We ran ωB97X-D3(BJ) on the prereaction complex for gas-phase formation of RuO(NH2)3F and HF from RuO(NH2)2F2 and NH3 by protonolysis (in the singlet electronic state) and found that its H-F bond distance (bond that forms during the reaction) is 2.21 Å and its Mayer bond order of the new H–F bond made by the reaction is 0.02. We ran ωB97X-D3(BJ) on the transition state of the gas-phase protolysis RuF5 + HI → RuF4I + HF (quartet path) and found that its forming H–F bond length is 1.40 Å and its Mayer bond order between the bond-forming H and F atoms is 0.21. We ran ωB97X-D3(BJ) on the prereaction complex for gas-phase formation of Ga(CH3O)2F and HF from Ga(CH3O)F2 and CH3OH by protonolysis (in the singlet electronic state) and found that its H-F bond distance (bond that forms during the reaction) is 3.40 Å and its Mayer bond order of the new H–F bond made by the reaction is 0.00. We ran ωB97X-D3(BJ) on the prereaction complex for gas-phase formation of Zr(OH)2F2 and HF from Zr(OH)F3 and H2O by protonolysis (in the singlet electronic state) and found that its H-F bond distance (bond that forms during the reaction) is 2.45 Å and its Mayer bond order of the new H–F bond made by the reaction is 0.00. We ran ωB97X-D3(BJ) on the product complex of the gas-phase protolysis W(CH3O)2F4 + CH3OH → W(CH3O)3F3 + HF (singlet) and found that its H-F bond distance (bond that forms during the reaction) is 0.95 Å and its Mayer bond order of the new H–F bond made by the reaction is 0.91. We ran ωB97X-D3(BJ) on the prereaction complex for gas-phase formation of Hf(NH2)2F2 and HF from Hf(NH2)F3 and NH3 by protonolysis (in the singlet electronic state) and found that its H-F bond distance (bond that forms during the reaction) is 2.86 Å and its Mayer bond order of the new H–F bond made by the reaction is 0.00. We ran ωB97X-D3(BJ) on an intermediate of the proton-transfer (protolysis) reaction PtF6 + CH3OH → Pt(CH3O)F5 + HF in the gas phase (triplet, whose only reacting bonds are the old Pt-F and the new H-F) and found that its H-F bond distance (bond that forms during the reaction) is 0.95 Å and its Mayer bond order of the new H–F bond made by the reaction is 0.89. When the transition state for the gas-phase protolysis reaction Ti(OH)2F2 + H2O → Ti(OH)3F + HF (on the singlet potential energy surface) is calculated with ωB97X-D3(BJ), the forming H–F bond length is 1.13 Å and the Mayer bond order between the bond-forming H and F atoms is 0.50.